According to DFT-r2SCAN, Cu2Be2O5 (space group C2, No. 5) has a density ρ of 4.48 g cm⁻³, a ΔE vs. competing phases of 64 meV/atom, an atomisation energy per atom of 4.90 eV atom⁻¹ and a total DOS at the Fermi energy of 0.07 per eV per atom.
At the DFT-HSE06 level, Rb7Si2O7(NO3) (space group R3, No. 146) shows a calculated smallest direct gap of 1.58 eV and a calculated band gap including spin-orbit coupling of 1.58 eV.
According to PBEsol+DMFT at 600 K with a fixed double counting, paramagnetic, YFe2B2 (space group I4/mmm, No. 139) (double counting: fixed, bands: pbesol, kelvin: 600) has a DMFT gap in the paramagnetic phase of 0.0 eV, a DMFT mass renormalization of 1.92, a Sommerfeld constant per formula unit calculated within DMFT of 33.2 mJ/(mol K²), a maximum persistent local magnetic moment along one axis in the paramagnetic state (DMFT) of 0.75 μB and a largest DMFT instantaneous on-site magnetic moment (z component) of 1.88 μB.
At the AFQMC on the volume (with the RPA's size correction and r2SCAN's curve) level, KCN (space group R3m, No. 160) shows a volume from auxiliary-field quantum Monte Carlo of 18.76 Å^3/atom.
At the r2SCAN+rVV10 level, SnSb2O7 (space group C2221) shows a net spin moment of 0.00 μB/atom.
According to r2SCAN+rVV10, MgFe3Cu2Al4 (space group P4/mmm, No. 123) has a density ρ of 5.52 g cm⁻³, a ΔE vs. competing phases of 57 meV/atom, an atomisation energy per atom of 4.16 eV atom⁻¹ and a total DOS at the Fermi energy of 0.35 per eV per atom.
According to r2SCAN+rVV10, Ag2BiGeO5 (space group P21/c, No. 14) has a mean atomic volume of 14.4 Å^3/atom.
According to DFT-r2SCAN, RbN (space group C2/m, No. 12) has a heat of formation of -0.13 eV atom⁻¹.
According to DFT-r2SCAN, HfCrSn2 (space group P4/nmm, No. 129) has a mean atomic volume of 20.7 Å^3/atom.
At the diffusion Monte Carlo on cohesion (with LDA's fixed nodes) level, Sb14B19N19Te14S7 (space group P3, No. 143) shows a diffusion Monte Carlo cohesive energy of 4.85 eV atom⁻¹.
At the r2SCAN+rVV10 level, NbVS3 (space group P21/m, No. 11) (remark: the magnetic order is undecided) shows a largest atom-resolved magnetic moment of 1.59 μB, a μ_0M_s of 0.22 T, a magnitude of the spin polarization at the Fermi level of 48 % and a FM stabilisation energy against the most favourable competing order of 3 meV per magnetic atom.
According to DFT-r2SCAN, BaTcO3 (space group Pm-3m, No. 221) has a calculated smallest direct gap of 1.47 eV and a calculated band gap including spin-orbit coupling of 1.43 eV.